DFT results

## ordered Mg0.25Zn0.75SiN2 [P1]
PET-MAD-S 1.6 (machine-learned potential) results
bulk elastic modulus: 193 GPa

## In4N3Cl3 [Cm]
GGA-PBEsol results
bulk elastic modulus: 40 GPa

## In4Ga2P3As3 [P3m1]
PET-MAD-S 1.6+D3(BJ) (machine-learned potential) results
bulk elastic modulus: 65 GPa

## Mg2HfGeO6 [Cm]
MACE-MPA-0 (machine-learned potential) results
remark: doubtful: it relaxed to a cell whose proportions differ from the given one's by over 8%
bulk elastic modulus: 121 GPa

## ordered In0.125Ga0.625Al0.25As [Pm]
PET-OMat-S (machine-learned potential) results
bulk elastic modulus: 59 GPa

## ordered Cd0.2Zn0.8S [R3m]
GGA-PBEsol results
bulk elastic modulus: 74 GPa

## ordered Hf0.75Zr0.25Mn2 [P3m1]
SevenNet-0 (machine-learned potential) results
bulk elastic modulus: 173 GPa

## Na4HF3 [Pm-3m]
PW91 results
bulk elastic modulus: 41 GPa